How well do first-principles methods describe Sc5Ge3 (P63/mcm)?

### Lattice constant a
| source | value | notes |
|---|---|---|
| expt. | 7.94 Å | hexagonal |
| LDA | 7.795 Å | calculated |
| HSE06+D3 | 7.815 Å | calculated |
| GGA-PBE | 7.967 Å | calculated |
| optB88-vdW | 7.928 Å | calculated |
| r2SCAN+D3 | 7.896 Å | calculated |
| HSEsol | 7.868 Å | calculated |
| GGA-PBEsol | 7.876 Å | calculated |
| rev-vdW-DF2 | 7.912 Å | calculated |
| rVV10 | 7.983 Å | calculated |
| r²SCAN | 7.937 Å | calculated |
| r2SCAN+rVV10 | 7.918 Å | calculated |
| HSE | 7.928 Å | calculated |
| optB86b-vdW | 7.906 Å | calculated |
| PBE0 | 7.928 Å | calculated |

### Lattice constant c
| source | value | notes |
|---|---|---|
| expt. | 5.88 Å | hexagonal |
| expt. | 5.883 Å | Mn5Si3 type, x-ray diffraction |
| revPBE+D3 | 5.757 Å | calculated |
| optB88-vdW | 5.883 Å | calculated |
| PBE0 | 5.885 Å | calculated |
| LDA | 5.751 Å | calculated |
| MS2 | 5.859 Å | calculated |
| r²SCAN | 5.902 Å | calculated |
| HSE | 5.896 Å | calculated |
| GGA-PBE | 5.905 Å | calculated |
| r2SCAN0 | 5.889 Å | calculated |
| r2SCAN+D4 | 5.877 Å | calculated |
| r2SCAN+rVV10 | 5.877 Å | calculated |
| r2SCANh | 5.895 Å | calculated |
| GGA-PBEsol | 5.82 Å | calculated |
| LAK | 5.915 Å | calculated |